Calculated properties

## RbN2 (space group I4/mmm), -0.75% biaxial strain in the (100) plane
PET-OMat-S (machine-learned potential) results
elastic strain energy: 0.260 meV atom⁻¹
mean in-plane normal stress in the tension-positive convention: -0.281 GPa

## SnSi11 (space group R3), +4.5% (0001) biaxial strain, out-of-plane dimension fixed
LDA results
elastic strain energy: 53.89 meV atom⁻¹
mean in-plane normal stress in the tension-positive convention: 8.423 GPa

## AuIn4 (space group Ccce), +2% (010) biaxial strain, out-of-plane dimension fixed
vdW-DF2 results
remark: doubtful
elastic strain energy: 4.051 meV atom⁻¹

## Pt2Co2GeSi3 (space group Pm), (001)-plane biaxial strain: -2.4%
PET-MAD-S 1.6 (machine-learned potential) results
elastic strain energy: 15.43 meV atom⁻¹
mean in-plane normal stress in the tension-positive convention: -7.758 GPa